Calculations on an F atom (bonded to 2 Hf of the surface) of reacted NF3 (split into F2N (on N) and F (on Hf)) on aminated monoclinic HfO2(001), with 3.8 bridging NH2 and 3.8 bridging OH per nm² (coverage 0.95 per nm²) with r2SCAN ΔSCF on r2SCAN+rVV10 geometries (remark: its lab check passed, but had no case like this; the surface is metastable, as it has a lower form; other products may be lower) yield a core-level F 1s binding energy (from the vacuum level of the adsorbate-free surface, calibrated to one measured line) of 689.27 eV.